Computed values

According to r²SCAN with HSE06 band edges, Al replacing Si in orthorhombic Si2(CN2)N2 (space group Aea2, No. 41) (remark: further charges may be stable) has an emission width at 300 K (electron capture at charge 0) of 0.61 eV.
At the r²SCAN+rVV10 with HSE06 band edges level, Ga vacancy in CdGaSbS (space group R3m) (remark: further charges may be stable) shows an emission width at 300 K (hole capture at charge -2) of 0.22 eV.
At the r²SCAN with HSE06 band edges level, Si replacing Ga in monoclinic Ga4TiO8 (space group C2/m, No. 12) (4i position, fractional coordinates 0.46, 0, 0.29) (remark: further charges may be stable) shows an emission width at 300 K (hole capture at charge 0) of 0.65 eV.
At the r²SCAN with HSE06 band edges level, N on O's site in wolframite-type MgMoO4 (space group P2/c) (site 4g at 0.24 0.12 0.6) (remark: further charges may be stable) shows an emission width at 300 K (electron capture at charge 0) of 0.71 eV.
According to HSE06, Cu replacing Si in zincblende carborundum has an emission width at 300 K (hole capture at charge -1) of 0.35 eV.
According to r²SCAN with HSE06 band edges, a Mg self-interstitial in tetragonal magnesium difluoride (remark: further charges may be stable) has an emission width at 300 K (hole capture at charge 0) of 0.88 eV.
According to r²SCAN with HSE06 band edges, S replacing O in monoclinic Li5ReO6 (space group C2/m, No. 12) (4i position, fractional coordinates 0.27, 0, 0.73) (remark: further charges may be stable) has an emission width at 300 K (hole capture at charge 0) of 0.64 eV.
At the r²SCAN+rVV10 with HSE06 band edges level, Li replacing Zn in orthorhombic MgZnSe2 (space group Pmc21, No. 26) (remark: further charges may be stable) shows an emission width at 300 K (electron capture at charge 0) of 0.38 eV.